At the GGA-PBEsol level, Ir3Pt (No. 194) shows a density of states within about 0.2 eV of the Fermi energy of 1.528 states/eV per atom. At the vdW-DF level, the (110) face of Ti2VN3 (No. 139) (t_film = 8.3 Å) shows a density of states within about 0.2 eV of the Fermi energy of 0.602 states/eV per atom. According to GGA-PBEsol, the (001) face of MoSi2-type Hf2Cu (No. 139) (t_film = 16.5 Å) has a density of states within about 0.2 eV of the Fermi energy of 1.359 states/eV per atom. At the GGA-PBE level, the (11-20) surface of CuZnS2 (P3m1) (5.5 Å film) shows a density of states within about 0.2 eV of the Fermi energy of 0.840 states/eV per atom.